* rhombohedral N1 S3 Sn1 (space group R-3, no. 148): LDA (remark: doubtful: it includes the strain energy of another functional's geometry) formation energy -0.1 eV/atom